Computed values

With r²SCAN, we obtain for orthorhombic Ca2Pt2Sn (100) (Immm, no. 71) (4.4 Å thick film) a density of states within about 0.2 eV of the Fermi level of 0.749 states/eV per atom.
Calculations on the (100) surface of Y2Cr2CSi2 (C2/m) (12.8 Å film) with optPBE-vdW yield a density of states within about 0.2 eV of the Fermi level of 0.712 states/eV per atom, a spin polarisation near the Fermi level of 4.14 % and a largest spin moment on one atom of 3.089 μB.